According to r²SCAN, sodium metaphosphate (NaPO3) [P-1] has a density ρ of 2.69 g/cm³, an energy above the lowest-energy combination of other phases of -71 meV/atom and a cohesive energy of 5.00 eV atom⁻¹. As measured, NaPO3 (phase not stated) has a density of 2.58 g/cm³.
According to r²SCAN+rVV10, the (211) facet of chalcopyrite ZnGeSb2 has a surface energy σ of 0.73 J m-2.
At the r²SCAN level, the (10-11) facet of Ag2Al5 [R-3m] shows a surface energy σ of 0.94 J m-2.
At the r²SCAN level, Ti2In [P-3m1] shows an average volume per atom of 18.7 Å³/atom.
According to HSE06, Lu4Hf3O12 [P-1] has a computed electronic band gap of 6.14 eV.
According to r²SCAN+rVV10, Cd4TeSe2S [I-42m] has a bulk elastic modulus of 53 GPa.
According to r²SCAN, the (310) facet of anti-rutile dititanium nitride has a work function φ of 4.07 eV.
According to derived from diffusion Monte Carlo on cohesion (with LDA's fixed nodes) and from the RPA on formation and cohesion (on r²SCAN's orbitals), hexagonal antiperovskite Ba3SbN [P6_3/mmc] has a cohesive-energy deficit in the random-phase approximation (RPA) of 0.04 eV atom⁻¹.